Computed values

compound; symmetry; system; functional; remark; result
SiMe3(OEt) adsorbed on amorphous SiO2 with 2.1 OSiMe3 and 2.1 OH per nm²; -; molecular adsorption, coverage 0.69 nm⁻²; r2SCAN+rVV10; "not checked against measurements; one small patch, and a learned potential made the glass; the surface is metastable, as it has a lower form"; adsorption energy (negative if bound) -1.02 eV
polar orthorhombic (Pca21) HfO2 with La on 6.25% of the cation sites and Nb on 6.25% of the cation sites; -; stress-free, one quasi-random Hf28La2Nb2O64 cell; LDA; not checked against measurements; "lattice constant a 5.203 Å; lattice constant b 5.017 Å; lattice constant c 5.033 Å"
the reaction Ni(acac)2(g) + 4 SiH3Cl(g) → NiSi2(s) + 2 SiCl2(g) + 3 C2H2(g) + 4 CO(g) + 10 H2(g); -; acac: acetylacetonate; rev-vdW-DF2; this method missed its lab check, putting depositions too far uphill; "electronic reaction energy 14.56 eV; reaction free energy with each gas at 1 bar (200 °C) 3.65 eV; reaction free energy with each gas at 1 bar (300 °C) 1.73 eV; reaction free energy with each gas at 1 bar (400 °C) -0.21 eV"
the reaction I2* → 2 I* on Al/Ni-terminated NiAl(110); -; -; rev-vdW-DF2; "this method missed its lab check; no saddle, as the path falls straight to the products; a reactant or product has no intact minimum"; energy of the proposed path's top relative to the gas-phase reactant -2.54 eV
HfO2 in the polar orthorhombic Pca2_1 structure with La replacing 6.25% and Sc replacing 6.25% of the cations, charge-balanced by vacancies on 3.12% of the O sites; -; fully relaxed, one Hf28La2Sc2O62 SQS, uniform switching through the tetragonal P4_2/nmc structure; r2SCAN+rVV10; the tetragonal structure is no minimum here, so the path may pass by others; "mean travel of the anions relative to the cations 0.498 Å; effective charge of an anion over its travel -1.95 e"
Al(CH3)2Cl* + TaCl5* -> Al(CH3)2Cl2* + TaCl4* on Al-terminated Al3Ta (110); -; -; harmonic transition-state theory on r2SCAN+rVV10//rev-vdW-DF2; "the same calculation in rev-vdW-DF2 missed its lab check on barriers; the program warned about an electronic state; further bonds break past the saddle"; log10 of the backward rate constant in s⁻¹ (300 °C, per site at unit coverages) 0.4
an extra Mn atom in amorphous SiO2; -; mean over cells' lowest sites; PBEsol on r2SCAN geometries; "not checked against measurements; a learned potential made the glass"; transition level above valence band (+2/0) 2.88 eV
amorphous Ta2O5 with 4.7 OH per nm²; -; "reaction O-HfCl3* + H2O → O-HfCl2(OH)* + HCl (co-reactant's ligand exchange; following O-H* + HfCl4 → O-HfCl3* + HCl; the grafted Hf is bonded to two O and one OH of the surface), 1.27 nm² cell"; transition-state theory on RPBE//r2SCAN+rVV10; "r2SCAN+rVV10 missed its lab check on barriers; a lower path may exist; one patch of a glass that a learned potential made; other bonds change too; the barrier may be largely the molecule's release from another site; the products lie above the transition state"; "log10 of the rate constant of crossing the barrier in s⁻¹ (from the adsorbed state, 300 °C) 7.6; log10 of the rate constant of crossing the barrier in s⁻¹ (from the adsorbed state, 400 °C) 8.4"
freestanding (100)-oriented rutile TiO2 (P42/mnm) film 6 cation layers thick; -; 2×2 supercell, 5 H2O adsorbed on each surface per 54 Å² cell; r2SCAN+rVV10; "not checked against measurements; some molecules are loosely bound and turn easily; sensitive to the arrangement of H"; "magnitude of the difference between its faces' vacuum levels 0.01 eV; change in ionisation energy from the bare film (from the bulk band edge, mean of both faces) -1.37 eV"
4H-SiC; P63mc; S on C's site, on the hexagonal site of C, net spin 0 μB at charge +2 and 1 μB at charge +1; DD-r2SCAN + one-dimensional multiphonon theory with HSE06 coupling; "from an extrapolated curve; near or past the s-wave limit, so it only shows fast capture; such values missed their lab check badly, and real capture can be far faster"; direct multiphonon capture cross-section at 300 K (electron capture at charge +2) 1.2e-13 cm²
amorphous In-Ga-Zn oxide (In:Ga:Zn = 1:3:2); -; "H atom (of a hydroxyl; nearest O at 0.995 and 1.63 Å; its O has Ga at 1.90 Å (which has 4 O), Ga at 1.96 Å (4 O)) at an O vacancy holding two H (charge +2; as one H on metal and a hydroxyl; the missing O was bonded to 2 In and 1 Ga; nearest metals Ga at 1.9 Å, In at 2.1 Å, In at 2.2 Å, Ga at 3.2 Å and Ga at 3.2 Å)"; LAK on r2SCAN geometries; "such values missed their lab check, which had only other elements; a learned potential made the glass"; "quadrupole coupling C_Q of ²H 0.200 MHz; field-gradient asymmetry η 0.10"
AlCl3 adsorbed on GaN(10-10) carrying a single OH on every top-layer Ga and a single H on every top-layer N; -; molecular adsorption, coverage 1.01 nm⁻²; HSE06-D3//r2SCAN+rVV10; "not checked against measurements; counts from the monomer, though the vapour can be largely dimers; at best metastable, as a reacted form is lower in r2SCAN+rVV10"; adsorption energy (negative if bound) -2.51 eV
Si(CH3)2(CHCH2)(a) → Si(CH3)(CHCH2)(a) + CH3(a), θ-CuAl2(001), Al termination; -; -; r2SCAN+rVV10//rev-vdW-DF2; the same calculation in rev-vdW-DF2 missed its lab check; activation barrier from the adsorbed reactant 1.24 eV
anatase TiO2 with 1 Pb for Ti and 2 Ta for Ti in 8 formula units; -; lowest arrangement found, stress-free, space group P2, the ideal anatase cell's axes a ≤ b, single domain at 0 K and fixed strain; LDA; "the same calculation in r2SCAN+rVV10 missed its lab check; functionals disagree on how polar it is; one mode may be slightly unstable"; "mean static permittivity 34.7; static permittivity along a 40.0; static permittivity along b 40.0; static permittivity along c 24.2"
gas-phase reaction CoCp(CO) + SiH3OH → CoH(OSiH3)Cp(CO); -; "second reactant: a molecular model of a lone silanol, in its smallest model; surface modeled: silica"; transition-state theory with Eckart tunneling on r2SCAN-D4//ωB97X-D3(BJ); "not checked against measurements; needs a change of spin, so may be far slower"; "log10 of the rate constant in cm³ molecule⁻¹ s⁻¹ (100 °C, singlet path, high-pressure limit) -20.9; log10 of the rate constant in cm³ molecule⁻¹ s⁻¹ (200 °C, singlet path, high-pressure limit) -19.9; log10 of the rate constant in cm³ molecule⁻¹ s⁻¹ (300 °C, singlet path, high-pressure limit) -19.1; log10 of the rate constant in cm³ molecule⁻¹ s⁻¹ (400 °C, singlet path, high-pressure limit) -18.6"
aqueous V-O scission with F⁻ as the etching species (VO(OH)2-OVO(OH)2 cluster for V2O5); -; with 3 extra explicit water molecules and 1 M etchant, route where the new group first attaches to the metal; ωB97M-V/SMD//B3LYP-D4; "this method missed its lab check; in ωB97M-V/SMD it lies below a neighboring minimum, so is no barrier from that side; includes the metal's uptake of water; the metal may hold too few waters; forms with a further bridge, which can be much lower, were left out"; Gibbs energy of the second transition state relative to the separated reactants (2 H transfers, 25 °C) 3.0 kJ/mol
Au solute at the Cu(111)∥bcc-Ta(110) CSL interface; -; 0.78 nm² of interface per solute atom, supercell with 14:10 surface cells, rotation angle 10.2°, in-plane strains in Ta of 3.1% and -2.7%; PBEsol; "the same calculation in r2SCAN missed its lab check; an idealized interface, with no sites tried inside the Ta; the conductor would break within itself first"; Rice-Wang change in the work of separation per solute atom (negative if embrittling) (solute on the Cu fracture surface) -0.17 eV
HfO2 in the polar orthorhombic (Pca2₁) phase with anion-site N (9.38%) and compensating vacancies on 4.69% of the O sites; -; mechanically free, Hf32O55N6 cell, monodomain, long axis as 1, polarization as 3, sign of P taken from the fluorite reference; r2SCAN; not checked against measurements; "elastic constant C11 370 GPa; elastic constant C22 408 GPa; elastic constant C33 436 GPa; elastic constant C23 142 GPa; elastic constant C13 112 GPa; elastic constant C12 141 GPa"
amorphous InGaZnO4 (cooled at 3 K/ps); -; "O atom (bonded to 2 In, 1 Ga and 1 Zn; 3.11 Å from the defect) at interstitial H (charge -1; as H on metal; nearest metals Zn at 1.8 Å, In at 1.9 Å, Zn at 2.5 Å, In at 3.4 Å and Zn at 3.5 Å)"; LAK on r2SCAN geometries; "such values missed their lab check; a learned potential made the glass; usually not the lowest form at this charge; includes a lasting rearrangement of the glass"; quadrupole coupling C_Q of ¹⁷O -1.06 MHz
diffusion of the Ni self-interstitial along the (111) twin boundary in MnP-type NiSi; -; -; PBEsol; not checked against measurements; segregation energy from the same defect in bulk NiSi (negative if bound) -1.21 eV
TiAl3; I4/mmm; Cl trapped at a vacancy of Ti, Cl next to 3 Ti and 9 Al, one Al atom moved from its own site to a site of Ti, including the vacancy's formation, Cl taken from HCl with release of H2, removed Ti referred to the pure element; RPBE on rescaled r2SCAN geometries; not checked against measurements; "solution energy (without zero-point energy) 4.03 eV; solution energy (with zero-point energy from r2SCAN) 4.03 eV"
amorphous GaZnO_x (Ga/Zn = 2/1); -; "O atom (bonded to 2 Ga and 1 Zn; 3.17 Å from the defect) at an O vacancy (charge 0; the missing O was bonded to 2 Ga and 2 Zn; nearest metals Ga at 1.4 Å, Ga at 1.6 Å, Zn at 2.1 Å, Zn at 2.6 Å and Ga at 3.4 Å)"; LAK on r2SCAN geometries; "such values missed their lab check; a learned potential made the glass"; quadrupole coupling C_Q of ¹⁷O 4.81 MHz
clean Ir(111) surface; -; O atom (bonded to C, and to Ir of the surface) of intact adsorbed CoCp(CO)2, coverage = 0.98/nm2; r2SCAN+rVV10; "partly dissociated, with a bond stretched by over 18%; at best metastable, as a reacted form is lower"; "bond length O-C 1.27 Å; bond length O-Ir (to the surface) 2.19 Å; height above the adsorbate-free surface's top heavy atom 2.1 Å"
free-standing HfO2 slab (parent phase: tetragonal P42/nmc, orientation: (001), cation layers: 6); -; planes indexed using lattice constants 3.6, 3.6, 5.2 Å, surface oxygen replaced by NH, 1 on each face of the 25 Å² cell; r2SCAN on r2SCAN+rVV10 geometries; not checked against measurements; energy of the crystal that it was cut from relative to the bulk monoclinic (P21/c) phase 147.5 meV per cation